Simulation summary

Pb4SnS3Se2 (I4mm) (+0.5% uniaxial strain along [100]) was studied in PET-OMat-S (machine-learned potential), where its strain energy equals 0.114 meV atom⁻¹ and its axial stress under uniaxial loading (tensile positive) equals 0.246 GPa.
Within Buckingham (force field), anatase titania (I41/amd) (-0.5% biaxial strain in the (110) plane) is found to have a strain energy of 0.361 meV atom⁻¹ and a mean biaxial stress (tension positive) of -1.023 GPa.
Y3ScIn2N6 (Pmmm) (+2% biaxial strain in the (001) plane) was studied in r2SCAN, where its strain energy equals 11.77 meV atom⁻¹ and its mean biaxial stress (tension positive) equals 7.133 GPa.
ordered ZrGe0.5Si0.5O4 (I-4) (-1.6% uniaxial strain along [100]) was studied in rigid-ion Morse (force field), where its strain energy equals 3.060 meV atom⁻¹ and its axial stress under uniaxial loading (tensile positive) equals -5.947 GPa.
TaAs (I41md) (-2.25% biaxial strain in the (001) plane) was studied in SevenNet-0+D3(BJ) (machine-learned potential), where its strain energy equals 13.26 meV atom⁻¹ and its mean biaxial stress (tension positive) equals -5.308 GPa.
Within r2SCAN, CaHgOS (P63mc) (+1.6% biaxial strain in the (0001) plane, other dimensions held) is found to have a strain energy of 4.881 meV atom⁻¹ and a mean biaxial stress (tension positive) of 2.382 GPa.
ordered Si0.5Ge0.375Sn0.125 (Cm) (+1.6% uniaxial strain along [010]) was studied in PET-MAD-S 1.6 (machine-learned potential), where its strain energy equals 2.014 meV atom⁻¹ and its axial stress under uniaxial loading (tensile positive) equals 1.751 GPa.
Within PET-MAD-S 1.6 (machine-learned potential), HfMo2N3 (C2/m) (+2.4% biaxial strain in the (010) plane, other dimensions held) is found to have a strain energy of 25.56 meV atom⁻¹ and a mean biaxial stress (tension positive) of 15.41 GPa.
Within SevenNet-l3i5 (machine-learned potential), Ni6As2P (P-6) (+2.25% biaxial strain in the (0001) plane, other dimensions held) is found to have a strain energy of 13.15 meV atom⁻¹ and a mean biaxial stress (tension positive) of 7.173 GPa.
ordered Hf0.5Zr0.5O2 (P-4m2) (+3% biaxial strain in the (100) plane) was studied in PBEsol, where its strain energy equals 15.93 meV atom⁻¹ and its mean biaxial stress (tension positive) equals 7.052 GPa.
Within PBE+D3(BJ), HfPtS4 (P2/m) (+2% biaxial strain in the (100) plane) is found to have a strain energy of 6.728 meV atom⁻¹ and a mean biaxial stress (tension positive) of 2.786 GPa.
Within r2SCAN, CsKGe2Br6 (Pm) (-3% uniaxial strain along [100]) is found to have a strain energy of 1.932 meV atom⁻¹ and an axial stress under uniaxial loading (tensile positive) of -0.559 GPa.
CoCu (Pmm2) (-1.5% biaxial strain in the (001) plane) was studied in PBEsol (remark: doubtful), where its strain energy equals 6.022 meV atom⁻¹.
Within PET-MAD-S 1.6 (machine-learned potential), CdZn4S5 (R3m) (+1.5% shear strain between [0001] and [1-100]) is found to have a strain energy of 0.291 meV atom⁻¹ and a shear stress component of 0.322 GPa.
Within rigid-ion Morse (force field), tetragonal perovskite BTO (+1% biaxial strain in the (100) plane) (remark: doubtful) is found to have a strain energy of 1.616 meV atom⁻¹ and a mean biaxial stress (tension positive) of 1.985 GPa.
Within MACE-MPA-0 (machine-learned potential), BaMnSb2 (I4/mmm) (+2.4% biaxial strain in the (001) plane) (remark: not the ground state) is found to have a strain energy of 6.256 meV atom⁻¹ and a mean biaxial stress (tension positive) of 1.322 GPa.